H-containing amorphous SiOCN (11 at.% H, simulated as Si40O40N18C10H14), one Kr atom, at one cell's bottleneck, in a ring of 9 Si, 2 C, 4 N and 3 O atoms, centred 1.82 Å from the nearest atom of the undisturbed glass, closest contact Kr to H 2.44 Å, at the transition state
functional: r²SCAN+rVV10
remark: the glass is a bond-switching model
krypton partial charge from Bader analysis: 0.02 e
max. glass-atom displacement: 1.48 Å
ΔE_strain of the amorphous host: 0.75 eV